First-principles data

| crystal | case | functional | remark | energy relative to the bulk α (corundum, R-3c) phase and free H2O at 0 K [meV per cation] |
|---|---|---|---|---|
| freestanding corundum-type Al₂O₃ (α phase, R-3c) nanosheet with (10-10) faces and a thickness of 12 cation layers | H₂O adsorbed on both surfaces at 6 per 62 Å² each, indexed to lattice parameters 4.8, 4.8 and 13.0 Å | r²SCAN on r²SCAN+rVV10 geometries | not checked against measurements | -52.6 |